DFT results

- aqueous [Zr(OH)5(H2O)]⁻, distorted octahedral, singlet: ωB97M-V/SMD//B3LYP-D4 with no outer waters intrinsic atomic orbital partial charge on zirconium 1.66 e, mean IAO fragment charge per hydroxido ligand -0.56 e, sum of IAO atomic charges over the coordinated water molecule 0.13 e, maximum hydrogen IAO charge 0.427 e
- supported Rh_5 cluster on bare β-phase Si$_3$N$_4$(0001), lowest-energy 2D structure, lying flat: r2SCAN+rVV10 (remark: the surface is metastable, as it has a lower form; the flat form isn't level) minimum Rh-Rh interatomic distance in the cluster 2.49 angstrom, minimum distance to surface N atoms 1.97 angstrom, total Bader charge of the cluster -0.12 e, total Hirshfeld spin moment of the cluster 2.7 μ_B, E$_{adh}$, frozen free-cluster reference (positive = bound) 18.85 eV
- methyl-functionalized amorphous SiO$_2$ (model of SiOCH) with 2.8 Si-CH$_3$/nm² and 1.4 OH/nm², reaction [C3H8Si]H* + RuO4 → [C3H8Si]ORuO2(OH)* at a full inhibitor layer of (dimethylamino)trimethylsilane (bound by SiMe3(NMe2) + H* → SiC3H9* + C2H7N; 0.7 per nm²), 1.45 nm² periodic slab, gas held at 10 Pa: transition-state theory on HSE06-D3(BJ)//r2SCAN+rVV10 (remark: not checked against measurements; an unconfirmed saddle; one patch of a glass that a learned potential made; the slab may have a lower form; with estimated vibrations) E$_a$(from adsorbed state, 250 °C) in the Arrhenius rate law 1.24 eV, log10 of the first-order rate constant for reaction of the adsorbed species, in s⁻¹, at 250 °C -0.2, log10 of the rate constant of the reverse reaction in s⁻¹ at 250 °C -7.5, log10 of the forward rate per site in s⁻¹ at 250 °C, ignoring the reverse reaction -5.8
- gas-phase reaction Ir(acac)3 + H2O → Ir(OH)(acac)2 + Hacac, acac: acetylacetonato: ωB97M-V//PBE0-D3(BJ) (remark: not checked against measurements) enthalpy of reaction at 298 K 174.0 kJ/mol, reaction free energy at 298 K and 1 bar 152 kJ/mol, reaction free energy at 500 K and 1 bar 135 kJ/mol, reaction free energy at 700 K and 1 bar 118 kJ/mol
- amorphous In-Ga-Zn oxide (In:Ga:Zn = 3:1:2), Zn atom (bonded to 4 O at 1.92 to 2.00 Å), defect-free, quenched sample 4: LAK on r2SCAN geometries (remark: such values missed their lab check; a learned potential made the glass) ⁶⁷Zn NQCC (C_Q) 13.0 MHz
- neutral complex [TaF$_3$(OH)$_2$(H$_2$O)] in water, six-coordinate octahedral, total spin 0: B3LYP-D4/C-PCM with 12 explicit outer waters average Ta–F bond length 1.963 angstrom, mean bond length ⟨Ta–OH⟩ 1.906 angstrom, average Ta–O$_w$ bond distance 2.120 angstrom, count of donated hydrogen bonds to outer-sphere water 4, number of hydrogen bonds accepted from outer-sphere water molecules 3
- Ni3Ti-type Pt$_3$Zr, cell and coordinates from the r²SCAN meta-GGA: LAK G/A (ballistic) across (0001) 0.168 ×10¹⁵ S/m², G/A (ballistic) across (10$\bar{1}$0) 0.105 ×10¹⁵ S/m², G/A (ballistic) across (11$\bar{2}$0) 0.105 ×10¹⁵ S/m², G/A (ballistic) across (10$\bar{1}$1) 0.122 ×10¹⁵ S/m²
- the gas-phase dissociation MnO2F⁻ → MnO2⁻ + F: ωB97M-V//ωB97X-D3(BJ) (remark: not checked against measurements; unsure, as CCSD(T) disagrees; the double hybrid and the other functionals disagree; a ground state's spin is unsure) 0 K dissociation energy 5.20 eV